## titanium diselenide (P63/mmc, #194)
r²SCAN+D3(BJ) results
density of states within about 0.2 eV of the Fermi level: 0.281 states/eV per atom

## W2Ir3Zn (P4/mmm)
DFT-r2SCAN results
density of states within about 0.2 eV of the Fermi level: 0.434 states/eV per atom

## B2 scandium phosphide
mBEEF results
density of states within about 0.2 eV of the Fermi level: 0.419 states/eV per atom

## CoPdNi2Si4 (cobalt palladium nickel silicide) (Pm, #6)
DFT-HSE06 results
density of states within about 0.2 eV of the Fermi level: 0.157 states/eV per atom

## intermetallic NiAg5 (Cmmm, #65)
AM05 results
density of states within about 0.2 eV of the Fermi level: 0.375 states/eV per atom

## intermetallic VRhCoPt (Pmmm, #47)
DFT (LDA) results
density of states within about 0.2 eV of the Fermi level: 0.962 states/eV per atom
mean Fermi velocity: 2.778 10⁵ m/s
largest spin moment on one atom: 0.000 μB

## intermetallic MoNi3 (Pmmm, #47)
DFT-r2SCAN results
density of states within about 0.2 eV of the Fermi level: 0.994 states/eV per atom
mean Fermi velocity: 2.976 10⁵ m/s
shear modulus (Hill average): 94.34 GPa
Young's modulus (Hill average): 250.7 GPa
energy relative to the Pmmn structure: 94.74 meV/atom
Poisson's ratio (Hill average): 0.329

## intermetallic NiAgCu3 (Cm, #8)
DFT-PBEsol results
density of states within about 0.2 eV of the Fermi level: 0.451 states/eV per atom